Within r2SCAN+U, NiMnMoO6 (P312) is found to have a mass per unit volume of 5.49 g/cm³.
Li6OI4 (Im-3m) was studied in r2SCAN+rVV10, where its mass per unit volume equals 3.24 g/cm³ and its cohesive energy Ec equals 3.13 eV/atom.
Within r2SCAN meta-GGA, YReB2 (Pnma) is found to have a mass per unit volume of 9.75 g/cm³, a formation energy ΔEcp relative to the most competing phases of -10 meV atom⁻¹, a cohesive energy Ec of 6.59 eV/atom and a total DOS at the Fermi energy of 0.12 per eV per atom.
cubic Fe-Co-Ga compound Fe5Co8Ga3 (Pm-3m) was studied in r2SCAN meta-GGA, where its mass per unit volume equals 8.73 g/cm³, its formation energy ΔEcp relative to the most competing phases equals 3 meV atom⁻¹, its cohesive energy Ec equals 4.60 eV/atom and its total DOS at the Fermi energy equals 0.18 per eV per atom.